Formula & Symmetry & Case & Theory & Remark & Result \\
\hline
4H-silicon carbide & P6$_3$mc & boron incorporated on the carbon sublattice next to boron incorporated on the silicon sublattice, global-minimum configuration found for each charge state & r²SCAN & the pair may not be bound; not checked against measurements & ε(1−/2−) − E$_v$ 1.45 eV; shift per unit pressure of the (-1/-2) defect level measured from the valence band edge, E$_T$ − E$_V$ 2 meV/GPa; pressure coefficient of the energy separation from the (-1/-2) level up to the CBM 0 meV/GPa \\
gas-phase reaction La(NHMe)3 → LaH(NHMe)2 + HN=CH2 & - & - & r2SCAN-D4//PBE0-D3(BJ) & not checked against measurements & molar enthalpy of reaction, Δ_rH_m, at 298 K 210.4 kJ mol⁻¹ \\
the gas-phase reaction Hf(CH3O)(MeCp)2(CH3) + C6H5OH → Hf(OC6H5)(MeCp)2(CH3) + CH3OH & - & second reactant: a molecular model of a phenolic hydroxyl; surface modeled: an oxidised carbon mask, or a resist & ωB97M-V//ωB97X-D3(BJ) & not checked against measurements & activation enthalpy at 298 K relative to the separated reactants on the singlet surface -8.7 kJ mol⁻¹ \\
amorphous In-Ga mixed oxide with a molar In-to-Ga ratio of 3:1 & - & Ga atom (bonded to 4 O; to 5 O without the defect; 2.50 Å from the defect) at an O vacancy holding one H (charge -1; as H on metal; the missing O was bonded to 2 In and 2 Ga; nearest metals Ga at 2.0 Å, In at 2.2 Å, In at 2.4 Å, Ga at 2.5 Å and Ga at 3.3 Å) & r²SCAN & such values missed their lab check; a learned potential made the glass; it may ionize in a larger cell; metals trap two of the electrons, and in HSE06 such forms are almost never as stable as charge +1; includes a lasting rearrangement of the glass & gallium-71 quadrupolar coupling C_Q -12.2 MHz; η$_Q$ 0.12 \\
the reaction NH3* + Br* → NH2* + HBr* on Si-terminated ZrSi2(021) (axes c < a < b) & - & - & harmonic transition-state theory on rev-vdW-DF2 & this method missed its lab check on barriers & log10(k$_f$/s⁻¹) at 200 °C, per site at unit coverages 0.1; log10(k$_f$/s⁻¹) at 300 °C, per site at unit coverages 2.3; log10(k$_f$/s⁻¹) at 400 °C, per site at unit coverages 3.9; log₁₀(k_−1/s⁻¹), reverse step, per site with θ = 1 for each reacting adsorbate, T = 300 °C 9.3 \\
wurtzite-structure GaN with 16.7% of its cation sites occupied by Gd & - & (0001) epitaxial film, -3% biaxial strain, alloy modeled by one Ga$_{40}$Gd$_8$N$_{48}$ SQS & LDA & the same calculation in r2SCAN+rVV10 missed its lab check & ε$_∞$ perpendicular to c 6.14; ε$_∞$,∥ 6.43 \\
bond-switching model of amorphous SiO$_2$ at normal density & - & reaction Si-O + HF → Si-F + H-O of one molecule with one Si-O bond, one 1.62 Å bond in a 122° Si–O–Si bridge, selected for low TS energy, attacked Si center bearing 4 O, leaving O shared by 2 Si, evaluated prior to the molecule's arrival & r2SCAN+rVV10 & the glass is a bond-switching model & Bader atomic charge Q of the attacked silicon centre 3.26 e; leaving O Bader charge -1.61 e \\
thermal ALD of Mo on Mo(110) from MoO2(acac)2, then AlH3(N(CH3)3) & - & doses: 10 Pa for 2 s then 100 Pa for 10 s, with 5 s purges, acac: acetylacetonate & a mean-field microkinetic model on optB88-vdW//rev-vdW-DF2 (worse than guessing on published processes) & this model missed its lab check; the model has no sink for the precursor's carbon, so any that stays limits growth; saturation is unsure, as dense layers rebuild the surface; the cycles deposit an excess of the co-reactant's metal, with solid Al2O3 favoured; the co-reactant alone keeps depositing its own metal & net Mo loading per cycle at T = 100 °C 0.0069 atoms/nm²; net Mo loading per cycle at T = 200 °C 0.038 atoms/nm²; net Mo loading per cycle at T = 300 °C 0.019 atoms/nm²; net Mo loading per cycle at T = 400 °C 0.0060 atoms/nm² \\